Simulation summary

- Mg2GeSiN4 (Pmn21): DFT (r2SCAN) lattice contribution to the thermal conductivity at room temperature, maximized over direction (Boltzmann equation, r2SCAN functional) 74.98 W/m-K
- CsTlCaO3 (C2/c): DFT (r2SCAN) theoretical density 6.35 g cm⁻³, E_hull (compound itself excluded from the hull) 7 meV per atom, cohesion energy 4.01 eV atom⁻¹
- hafnon (HfSiO4): r2SCAN with independent particles and HSE06's gap Abbe no. 62.4, variation of the optical absorption onset with polarisation 0.00 eV, IPA optical dielectric constant 3.46, maximum theoretical power conversion efficiency (PCE) of a solar absorber layer 500 nm thick 0.0 %, optical absorption coefficient α at 589 nm 0.00 per μm [experiment: HfSiO4 (phase not stated): electronic permittivity 3.8]
- Ti8ON4 (P-4m2): phonons alone in r2SCAN, at 300 K electron MFP at room temperature (r²SCAN, incl. SOC correction if any) 2.5 nm, intrinsic (phonon-limited) resistivity ρ at room temperature 85.75 μΩ-cm
- Sc2RhCu (Pmma): DFT (r2SCAN) theoretical density 6.34 g cm⁻³, E_hull (compound itself excluded from the hull) 0 meV per atom, cohesion energy 5.01 eV atom⁻¹, N(E_F) 0.52 per eV per atom
- monoclinic Ag3Pb2Cl7 (Cm, no. 8): r2SCAN, static, by perturbation theory static powder d_eff 1.26 pm/V, max. static d_eff (all polarizations parallel) 2.34 pm/V
- orthorhombic FeSi2: strained cells' stresses (r2SCAN) longitudinal elastic stiffness given to AMSET 394 GPa
- tetragonal ScInS3 (I4_1/amd, no. 141): an optimally tuned hybrid with spin-orbit coupling calculated E_g 2.86 eV